First-principles data

compound  symmetry  theory  remark  maximum zone-center phonon frequency (no LO-TO splitting) [cm-1]
trigonal Li₁₄P₂O₃N₆  P3̄  DFT (r2SCAN)  without LO-TO splitting  965
monoclinic Zn(O₂)F₂  P2/c  r2SCAN+rVV10  without LO-TO splitting  1615
orthorhombic WO(P₂O₇)  Pnma  r2SCAN+rVV10  has imaginary modes; without LO-TO splitting  1345
rhombohedral Tl₂Sr(SeO₄)₂  R3̄m  DFT (r2SCAN)  has imaginary modes; without LO-TO splitting  871
orthorhombic Y₂Co₃Al₉  Cmcm  DFT (r2SCAN)  without LO-TO splitting  403
Ca3F7  C2/m  DFT (r2SCAN)  without LO-TO splitting  406
cubic K₂NiFe(CN)₆  -  DFT (r2SCAN)  has imaginary modes; without LO-TO splitting  2206
orthorhombic SrGd₂O₄  Pnma  DFT (r2SCAN)  without LO-TO splitting  601
CuFe5O8  F-43m  r2SCAN+U  without LO-TO splitting  649
CuAl2-type Ta₂Ni  -  DFT (r2SCAN)  without LO-TO splitting  345
triclinic FeSc₂SnO₆  P1  r2SCAN+U  without LO-TO splitting  646
orthorhombic BaNb₂Xe₅F₂₂  Fmmm  DFT (r2SCAN)  without LO-TO splitting  674
tetragonal CaFe₂P₂  I4/mmm  DFT (r2SCAN)  without LO-TO splitting  375
orthorhombic SrAg₂SnSe₄  I222  r2SCAN+rVV10  without LO-TO splitting  240
triclinic Rb₄PbO₄  P1̄  DFT (r2SCAN)  without LO-TO splitting  559
Ag3SbF12  P-1  PBEsol+U  without LO-TO splitting  653